Calculated properties

When the band of the antisymmetric Si-O stretch of O bonded to C and Si (mixed with the skeletal bend at Si bonded to C and three O; 2 modes per cell) at the reacting site after the step O-H* + Si(nPr)(OMe)3 → O-Si(nPr)(OMe)2* + MeOH on alpha-cristobalite SiO<sub>2</sub> (101) surface carrying 4.9 × 10¹⁴ single silanols/cm² (simulation cell of 1.6 nm²) is calculated with rev-vdW-DF2 (remark: such values missed their lab check in r2SCAN+rVV10; the product may have lower forms), the harmonic wavenumber (intensity-weighted mean) is 790 cm-1.
We ran rev-vdW-DF2 on the band of the umbrella of CH3 bonded to Al (one mode per cell) at the reacting site after the step AlMe2* → AlMe* + Me* (earlier: AlMe3 monomer dissociates at its bond to Me) on bare amorphous InGaZnO4 (1.2 nm² cell) (remark: such values missed their lab check in r2SCAN+rVV10; one small patch, and a learned potential made the glass; the product may have lower forms) and found that its harmonic wavenumber is 1175 cm-1.
We ran PBEsol at r2SCAN's lattice on the nitrogen–phosphorus complex (N<sub>P</sub>–P<sub>In</sub>) in In1 P1 (charge 0, C3v symmetry, local vibrational mode: the 3rd highest of 7 found about its light atoms) (remark: further local modes may be missing) and found that its harmonic wavenumber (64-site cell, one k-point) is 353 cm-1.
We ran r2SCAN+rVV10 on the band of the rock of GeH3 bonded to Si (mixed with the motion of the slab's own bonds; 2 modes per cell) at the reacting site after the step Ge2H6(g) → GeH3* + GeH3* (at two bonded surface atoms (bare Si and bare Ge)) on otherwise H-terminated Si(110) (simulation cell of 1.3 nm²) (remark: the product may have lower forms) and found that its harmonic wavenumber (intensity-weighted mean) is 487 cm-1.
When the band of the Ir-H stretch of IrH bonded to 9 Ir (one mode per cell) at the reacting site before the step Me* + H* → CH4 (earlier: CH4 dissociates at a bond to H) on bare Ir(111) (1.0 nm² cell) is calculated with DFT (PBEsol) (remark: such values missed their lab check in r2SCAN+rVV10), the harmonic wavenumber is 2177 cm-1.
We ran r2SCAN meta-GGA on phosphorus at the gallium position (P<sub>Ga</sub>) in As1 Ga1 (charge +2, Td symmetry, local vibrational mode: the only one, 3-fold degenerate) and found that its harmonic wavenumber is 337 cm-1 and its harmonic wavenumber (64-site cell, one k-point) is 340 cm-1.
We ran rev-vdW-DF2 on the band of the torsion of CH3 bonded to three Ru (one mode per cell) at the reacting site before the step Me* → CH2* + H* (earlier: Me is adsorbed alone) on Ru(0001) (clean) (simulation cell of 1.0 nm²) (remark: such values missed their lab check in r2SCAN+rVV10) and found that its harmonic wavenumber is 469 cm-1.
We ran HSE06 at r2SCAN's lattice on the nitrogen–hydrogen complex (N<sub>O</sub>–H<sub>i</sub>) in rutile GeO<sub>2</sub> [P4<sub>2</sub>/mnm, tetragonal] (charge +1, Cs symmetry, local vibrational mode: the 3rd highest of 3, a bend or wag of H across its bond to O) and found that its harmonic wavenumber is 942 cm-1.
We ran r2SCAN+rVV10 on the band of the antisymmetric Hf-Cl stretch of Cl bonded to Hf and Ti (one mode per cell) at the reacting site after the step HfCl4 → HfCl3* + Cl* on bare (100) facet of TiN (simulation cell of 1.2 nm²) (remark: such values missed their lab check in r2SCAN+rVV10; the product may have lower forms) and found that its harmonic wavenumber is 353 cm-1.
When the band of the symmetric Al-O stretch of O bonded to three Al (mixed with the motion of the slab's own bonds; one mode per cell) at the reacting site after the step MoO2Cl2 → MoOCl2* + O* on bare Al(111) (1.1 nm² cell) is calculated with DFT (PBEsol) (remark: such values missed their lab check in r2SCAN+rVV10; the product may have lower forms), the harmonic wavenumber is 485 cm-1.
We ran HSE06 at r2SCAN's lattice on the carbon–oxygen complex (C<sub>i</sub>–O<sub>i</sub>) in 4H-SiC [P6<sub>3</sub>mc, hexagonal] (4H polytype, charge -2, C1 symmetry, local vibrational mode: the 3rd highest of 4 found about its light atoms, mainly a stretch of C-O) (remark: may lie within the host's longitudinal optical band) and found that its harmonic wavenumber is 1038 cm-1.
When Ge on In's site next to Si on In's site in bixbyite In2O3 [Ia-3] (charge +2, C1 symmetry, local vibrational mode: the highest of 5 found about its light atoms, mainly a stretch of O-Si) is calculated with PBEsol at r2SCAN's lattice (remark: its lab check passed, but had no case like this), the harmonic wavenumber is 766 cm-1.
When the tin–lithium complex (Sn<sub>Ge</sub>–Li<sub>i</sub>) in Ge (at the measured lattice, charge +1, C2v symmetry, local vibrational mode: the highest of 3) is calculated with r2SCAN meta-GGA, the harmonic wavenumber is 378 cm-1, the harmonic wavenumber (64-site cell, one k-point) is 383 cm-1 and the harmonic wavenumber (⁶Li in place of ⁷Li at the defect's Li) is 404 cm-1.
When the magnesium–sulfur complex (Mg<sub>Hf</sub>–S<sub>O</sub>) in monoclinic HfO<sub>2</sub> (charge +4, at a 3-fold site of O, C1 symmetry, local vibrational mode: the highest of 2) is calculated with RPBE at r2SCAN's lattice (remark: its lab check passed, but had no case like this), the harmonic wavenumber is 982 cm-1.
We ran PBEsol at r2SCAN's lattice on the indium–nitrogen complex (In<sub>Sn</sub>–N<sub>O</sub>) in tetragonal rutile SnO<sub>2</sub> (charge +4, C1 symmetry, local vibrational mode: the 3rd highest of 4) (remark: its lab check passed, but had no case like this; may lie within the host's longitudinal optical band) and found that its harmonic wavenumber is 793 cm-1.
We ran DFT (PBEsol) on the band of the rock of CH2 bonded to C and Ru (mixed with the twist of CH2 bonded to C and Ru; rock of CH3 bonded to C; the highest in wavenumber of 3 such; one mode per cell) at the reacting site after the step Ru(dmbd)(CO)3 → Ru(dmbd)(CO)2* + CO (dmbd = 2,3-dimethylbutadiene) on hydroxyl-terminated α-Al<sub>2</sub>O<sub>3</sub>(0001) (15.3 μ-OH/nm²) (simulation cell of 1.4 nm²) (remark: such values missed their lab check in r2SCAN+rVV10; the product may have lower forms) and found that its harmonic wavenumber is 1171 cm-1.
When the band of the rock of CH3 bonded to Al and Rh (the lower in wavenumber of 2 such; one mode per cell) at the reacting site before the step Cl* + AlMe2* → AlMe2Cl (earlier: AlMe2Cl monomer dissociates at its bond to Cl) on Rh(111) (clean) (simulation cell of 1.0 nm²) is calculated with DFT (PBEsol) (remark: such values missed their lab check in r2SCAN+rVV10), the harmonic wavenumber is 570 cm-1.
When the carbon–hydrogen complex (C<sub>As</sub>–H<sub>i</sub>) in Al1 As1 (charge -2, C2v symmetry, local vibrational mode: the 3rd highest of 14, a bend or wag of H across its bonds to Al and Al) is calculated with RPBE at r2SCAN's lattice, the harmonic wavenumber (64-site cell, one k-point) is 777 cm-1.
When the band of the antisymmetric deformation of CH3 bonded to Si (2 modes per cell) at the reacting site after the step SiH3CH3(g) → SiH2CH3* + H* (at the two atoms of one dimer (bare Si and bare Si)) on clean 2×1-reconstructed Si<sub>0.5</sub>Ge<sub>0.5</sub>(001) surface (simulation cell of 2.5 nm²) is calculated with DFT (PBEsol) (remark: the product may have lower forms), the harmonic wavenumber (intensity-weighted mean) is 1375 cm-1.
When the nitrogen–silicon complex (N<sub>O</sub>–Si<sub>Hf</sub>) in Hf1 O4 Zr1 [Pc, monoclinic] (polar orthorhombic phase, Hf and Zr in alternate (001) planes, charge -1, at a 4-fold site of O, C1 symmetry, local vibrational mode: the highest of 3, mainly a stretch of Si-N) is calculated with r2SCAN meta-GGA (remark: its lab check passed, but had no case like this), the harmonic wavenumber is 1004 cm-1, the harmonic wavenumber (³⁰Si in place of ²⁸Si at the defect's Si) is 993 cm-1, the harmonic wavenumber (¹⁵N in place of ¹⁴N at the defect's N) is 985 cm-1 and the harmonic wavenumber (¹⁸O in place of ¹⁶O at an O 1.64 Å from the defect's Si) is 1001 cm-1.
We ran PBEsol at r2SCAN's lattice on the strontium–hydrogen complex (Sr<sub>La</sub>–H<sub>i</sub>) in rhombohedral LaAlO<sub>3</sub> (charge 0, C1 symmetry, local vibrational mode: the 2nd highest of 3, a bend or wag of H across its bond to O) and found that its harmonic wavenumber is 1156 cm-1.
We ran r2SCAN meta-GGA on the beryllium–phosphorus complex (Be<sub>Ga</sub>–P<sub>N</sub>) in Ga1 N1 (charge 0, Cs symmetry, local vibrational mode: the 6th highest of 6, mostly of atoms other than the defect's Be, in a phonon gap) (remark: its lab check passed, but had no case like this) and found that its harmonic wavenumber is 366 cm-1.
When N on S's site next to Ta on W's site in 2H-WS2 [P63/mmc] (2H polytype, at the measured lattice, charge 0, Cs symmetry, local vibrational mode: the 3rd highest of 4) is calculated with RPBE, the harmonic wavenumber is 571 cm-1.
When the hydrogen–hydrogen complex (H<sub>i</sub>–H<sub>i</sub>) in Se1 Zn1 (charge 0, D2d symmetry, local vibrational mode: the 3rd highest of 3, mainly a rattling of the whole H2 molecule) is calculated with RPBE at r2SCAN's lattice, the harmonic wavenumber (64-site cell, one k-point) is 599 cm-1.
We ran r2SCAN meta-GGA on the silicon–oxygen complex (Si<sub>Zr</sub>–O<sub>i</sub>) in monoclinic ZrO<sub>2</sub> (charge -2, at a 3-fold site of O, C1 symmetry, local vibrational mode: the highest of 3, mainly a stretch of O-Si) (remark: its lab check passed, but had no case like this) and found that its harmonic wavenumber is 966 cm-1, its harmonic wavenumber (72-site cell, one k-point) is 991 cm-1, its harmonic wavenumber (³⁰Si in place of ²⁸Si at the defect's Si) is 960 cm-1 and its harmonic wavenumber (¹⁸O in place of ¹⁶O at an O 1.63 Å from the defect's Si) is 934 cm-1.
We ran r2SCAN meta-GGA on the lithium–silicon complex (Li<sub>Ga</sub>–Si<sub>Ga</sub>) in beta-Ga<sub>2</sub>O<sub>3</sub> [C2/m, monoclinic] (charge 0, at a 4-fold site of Ga, C1 symmetry, local vibrational mode: the 2nd highest of 3, mainly a stretch of O-Si) (remark: its lab check passed, but had no case like this) and found that its harmonic wavenumber is 860 cm-1, its harmonic wavenumber (³⁰Si in place of ²⁸Si at the defect's Si) is 851 cm-1 and its harmonic wavenumber (¹⁸O in place of ¹⁶O at an O 1.66 Å from the defect's Si) is 845 cm-1.
When the band of the wag of NH2 bonded to Hf and Si (the 4th highest in wavenumber of 4 such; one mode per cell) at the reacting site after the step N-H* + HfBr4 → N-HfBr3* + HBr on β-Si3N4(0001) with 6.0 NH2 and 6.0 NH per nm² (1.5 nm² cell) is calculated with DFT (PBEsol) (remark: such values missed their lab check in r2SCAN+rVV10; the product may have lower forms; less sure, as it couples to atoms that were held), the harmonic wavenumber is 725 cm-1.
We ran r2SCAN+rVV10 on a gain peak (mostly the C-C stretch of CH bonded to two C and Mo) in the infrared difference spectrum (after less before, reacting groups only, field normal to the surface, 20 cm-1 line width) of the step aniline → NHPh* + H* (aniline dissociates at a bond to H) on bare Mo(110) (1.1 nm² cell) (remark: such values missed their lab check in r2SCAN+rVV10; the product may have lower forms) and found that its harmonic wavenumber is 1432 cm-1.
We ran rev-vdW-DF2 on the band of the torsion of NH2 bonded to Al (mixed with the wag of NH2 bonded to Al; rock of NH2 bonded to Al; one mode per cell) at the reacting site before the step N-H* + HfCl4 → N-HfCl3* + HCl on AlN(10-10), with one NH2 on each top Al and one H on each top N (0.9 nm² cell) (remark: less sure, as it couples to atoms that were held) and found that its harmonic wavenumber is 620 cm-1.
When interstitial boron (B<sub>i</sub>) in cubic BN (charge 0, C2v symmetry, local vibrational mode: the highest of 3, mainly a stretch of N-B) is calculated with PBEsol at r2SCAN's lattice, the harmonic wavenumber is 1761 cm-1.